Calculated properties

compound & space group & system & theory & remark & result & experiment \\
\hline
Ca5BiPO2 & No. 8 & - & HSE06 & - & lowest photon energy hν with α ≥ 10 μm⁻¹ 2.577 eV; 589 nm reflectivity 26.70 %; real refractive index (589 nm) 3.134; k (589 nm) 0.114; real refractive index (193 nm) 1.527; k (193 nm) 1.615 & - \\
Zr2SiGeO8 & No. 119 & - & HSE06 & - & lowest photon energy hν with α ≥ 10 μm⁻¹ 6.848 eV; 589 nm reflectivity 9.501 %; real refractive index (589 nm) 1.891; k (589 nm) 0.000; real refractive index (193 nm) 2.347; k (193 nm) 0.000 & - \\
KRbU2O6 & Fm-3m & +3% uniaxial strain along [111] & sX-LDA & doubtful: the result may have an error that comes from the set-up or the analysis & lowest photon energy hν with α ≥ 10 μm⁻¹ 6.056 eV; 589 nm reflectivity 11.24 %; real refractive index (589 nm) 2.009; k (589 nm) 0.000; real refractive index (193 nm) 2.791; k (193 nm) 0.476 & - \\
double perovskite Ca2MgWO6 & - & - & AK13 & - & lowest photon energy hν with α ≥ 10 μm⁻¹ 4.073 eV; 589 nm reflectivity 13.38 %; real refractive index (589 nm) 2.153; k (589 nm) 0.000; real refractive index (193 nm) 1.050; k (193 nm) 0.471 & - \\
Zn2LuSbO6 & C2/m & - & PBEsol & - & lowest photon energy hν with α ≥ 10 μm⁻¹ 3.805 eV; 589 nm reflectivity 15.86 %; real refractive index (589 nm) 2.320; k (589 nm) 0.079; real refractive index (193 nm) 2.509; k (193 nm) 0.765 & - \\
orthorhombic SiS2 & - & - & r2SCAN+D3(BJ) & - & lowest photon energy hν with α ≥ 10 μm⁻¹ 4.457 eV; 589 nm reflectivity 14.41 %; real refractive index (589 nm) 2.224; k (589 nm) 0.000; real refractive index (193 nm) 2.590; k (193 nm) 1.247 & - \\
double perovskite Ca3WO6 & - & uniaxial [100] strain of -1.2% & r²SCAN & - & lowest photon energy hν with α ≥ 10 μm⁻¹ 4.070 eV; 589 nm reflectivity 13.95 %; real refractive index (589 nm) 2.193; k (589 nm) 0.000; real refractive index (193 nm) 1.587; k (193 nm) 0.575 & - \\
Cu2CdSiSe4 & No. 121 & - & HSE06 & - & lowest photon energy hν with α ≥ 10 μm⁻¹ 2.700 eV; 589 nm reflectivity 24.94 %; real refractive index (589 nm) 2.978; k (589 nm) 0.217; real refractive index (193 nm) 2.345; k (193 nm) 1.784 & - \\
magnesium cadmium mercury sulfide (MgCd2HgS4) & No. 121 & uniaxial [100] strain of +0.8% & PBE0-1/3 & - & lowest photon energy hν with α ≥ 10 μm⁻¹ 4.139 eV; 589 nm reflectivity 14.21 %; real refractive index (589 nm) 2.210; k (589 nm) 0.000; real refractive index (193 nm) 2.362; k (193 nm) 0.682 & - \\
As4Se2S3 & No. 15 & uniaxial [100] strain of -3.6% & r2SCAN+rVV10 & - & lowest photon energy hν with α ≥ 10 μm⁻¹ 1.852 eV; 589 nm reflectivity 36.46 %; real refractive index (589 nm) 3.805; real refractive index (193 nm) 1.953; k (193 nm) 1.827 & - \\
Ac2HfN2S2 & I4/mmm & - & r²SCAN & - & lowest photon energy hν with α ≥ 10 μm⁻¹ 3.060 eV; 589 nm reflectivity 23.05 %; real refractive index (589 nm) 2.833; k (589 nm) 0.188; real refractive index (193 nm) 2.625; k (193 nm) 1.683 & - \\
WTeO6 & No. 148 & - & SCAN & - & lowest photon energy hν with α ≥ 10 μm⁻¹ 3.181 eV; 589 nm reflectivity 19.45 %; real refractive index (589 nm) 2.578; k (589 nm) 0.000; real refractive index (193 nm) 1.257; k (193 nm) 1.228 & - \\
MgGeSe3 & Pnma & - & LAK & - & lowest photon energy hν with α ≥ 10 μm⁻¹ 1.047 eV; 589 nm reflectivity 37.35 %; real refractive index (589 nm) 2.990; k (589 nm) 1.781; real refractive index (193 nm) 1.858; k (193 nm) 1.984 & - \\
Ba3ZnSe4 & R-3c & -0.8% uniaxial strain along [0001] & B1WC & - & lowest photon energy hν with α ≥ 10 μm⁻¹ 3.575 eV; 589 nm reflectivity 16.33 %; real refractive index (589 nm) 2.356; k (589 nm) 0.000; real refractive index (193 nm) 2.494; k (193 nm) 1.809 & - \\
InAl5P2As4 & No. 156 & -1.5% (0001) biaxial strain & PBEsol & - & lowest photon energy hν with α ≥ 10 μm⁻¹ 2.535 eV; 589 nm reflectivity 33.57 %; real refractive index (589 nm) 3.751; k (589 nm) 0.113; real refractive index (193 nm) 1.220; k (193 nm) 2.663 & - \\
tantalum oxide (Ta2O5) & No. 12 & strained +4.5% in shear between [001] and [010] & mBJ & - & lowest photon energy hν with α ≥ 10 μm⁻¹ 5.122 eV; 589 nm reflectivity 7.937 %; real refractive index (589 nm) 1.784; k (589 nm) 0.000; real refractive index (193 nm) 2.040; k (193 nm) 0.522 & unstrained Ta2O5 (phase not stated): refractive index 2.27 (at 488 nm) \\